Calculated properties

## Rh14CuAl (P4/mmm), neutral Al-on-Rh antisite (site 3 of 5), 32-atom cell, from the pure elements
r²SCAN results
formation energy: -1.71 eV

## A15 Mo (0 0 1) surface, 3.1 Å thick film
LDA results
electron work function: 4.54 eV
lab value: Mo (Im-3m): work function = 4.5 eV (single crystal, (001) face, thermionic emission)

## Na₄C₄P₃N (Fmm2, #42)
TASK results
remark: doubtful
direction-averaged hole mass m_h (harmonic mean): 1.753 m0

## Zn₄AuRh₃ (Pmmm, #47), zinc-site lithium (next to 4 Au and 4 Rh), sublattice concentration 1/16
WC results
remark: doubtful: it includes the strain energy of another functional's geometry
substitution energy E_sub: 0.08 eV

## GaAlP2 (Cm)
GGA-PBEsol results
atomic volume: 20.3 Å3/atom

## Zn₂Ge₃O₈ (C2/m, #12)
GGA-PBEsol results
lowest Γ-point phonon frequency excluding acoustic modes (imaginary reported as negative): 126.0 1/cm

## ZrTi2Ru3 (P4/mmm)
GGA-PBEsol results
N(E) within ~0.2 eV of E_F: 0.281 states/eV per atom
VRH shear modulus G: 98.44 GPa
polycrystalline Young's modulus (Hill): 256.9 GPa
C11: 401.9 GPa
C12: 116.2 GPa
C13: 136.7 GPa

## Ga₈PtY₂ (P4/mmm, #123), neutral gallium vacancy (site 3 of 3), 33 atoms per supercell, pure elements as reference
SevenNet-l3i5 (machine-learned potential) results
formation energy: 0.52 eV

## BaSrHf2O6 (Pm)
r²SCAN results
atomic volume: 20.6 Å3/atom

## BiCsSTe (112̄0) surface (R3m, #160), 13.0 Å thick film
sX-LDA results
VBM depth below vacuum: 4.48 eV

## Ti3Nb3Ir2 (Pmm2), neutral Ti vacancy (site 2 of 2), 32-atom cell
GGA-PBEsol results
N(E) within ~0.4 eV of E_F: 0.908 states/eV per atom

## Ru₅Ti₄Ge (1 1 0) surface (P4/mmm, #123), 8.6 Å thick film
HISS results
remark: doubtful: it includes the strain energy of another functional's geometry
specific surface energy: 2.80 J m⁻²

## AuFrI₂Cl (I4/mmm, #139)
GGA-PBEsol results
calculated VBM–CBM gap: 0.54 eV

## InZnY₂ (P4/mmm, #123)
HSE results
N(E) within ~0.2 eV of E_F: 0.520 states/eV per atom
mean carrier speed at the Fermi energy: 4.579 10⁵ m/s

## Ni₄Rh₃, (001)-oriented film, ~12 Å thick ({100} of the parent cubic lattice), outermost Rh replaced by Ru
HISS results
N(E) within ~0.2 eV of E_F: 0.315 states/eV per atom
spin polarization around the Fermi energy: -31.01 %
largest local spin magnetic moment μ_spin: 2.143 Bohr magnetons

## CoRu₄Hf₅ (1 0 1) surface (P4/mmm, #123), 9.4 Å thick film
GGA-PBEsol results
N(E) within ~0.2 eV of E_F: 0.483 states/eV per atom

## AgFeKF₆ (C2, #5)
r²SCAN results
largest local spin magnetic moment μ_spin: 4.068 Bohr magnetons

## Al₄NiPt₄Ru₃ (Cm, #8), platinum-site copper (next to 3 Al and 5 Ru), sublattice concentration 1/12
GGA-PBEsol results
N(E) within ~0.4 eV of E_F: 0.748 states/eV per atom

## Cu₃Ti₃Ta (P6mm, #183)
EAM (force field) results
bulk modulus K: 115 GPa

## Nb₄N₅ (I4/m, #87), niobium-site sodium, with 25% sodium
r2SCAN+rVV10 results
N(E) within ~0.4 eV of E_F: 0.163 states/eV per atom

## MnTlCs₂Cl₆ (1 1 0) surface (Fm3̄m, #225), 14.9 Å thick film
GGA-PBEsol results
net spin moment: 0.40 μ_B/atom

## SrRuCuO5 (C2/c), neutral Ru-on-Cu antisite, 32-atom cell
r²SCAN results
mean outward NN displacement Δr around the defect: -0.073 Å
largest host-atom relaxation distance: 0.241 Å

## GeTe₂ (1 1 0) surface (I4̄2d, #122), 8.3 Å thick film
LDA results
electron affinity χ: 4.36 eV

## K2Rb2CdP2 (R3m)
r²SCAN results
bulk modulus K: 17 GPa